DFT results

formula	space group	system	theory	remark	result
4H-SiC	P6₃mc	interstitial boron (Bᵢ) diffusion, path: the lowest for long-range travel within one plane, charge +1	PBEsol	not checked against measurements	lowest principal value of the elastic dipole difference, saddle point minus orientation-averaged ground state (positive = expansive) 4.7 eV; ΔP2 (ΔP1 ≤ ΔP2 ≤ ΔP3), principal values of the saddle-point elastic dipole minus the orientation-averaged ground-state dipole, positive = expansive 10.2 eV; ΔP_max, largest principal elastic dipole of the transition state after subtracting the orientation-averaged ground-state dipole (positive for dilatation of the crystal) 21.5 eV
oxygen vacancy, low-density amorphous InGaZnO₄, 5.53 g/cc	-	168-atom model no. 7	r2SCAN	a learned potential made the glass; not checked against measurements	macroscopic migration barrier, highest saddle on the easiest long-range path minus deepest-site energy, q = +2 1.67 eV